{"compound": "MnCoP", "space_group": "Pnma", "method": "the study of a magnetic slab (r2SCAN)", "calculated surface Eg (insulating spin channel) [eV]": 0.00}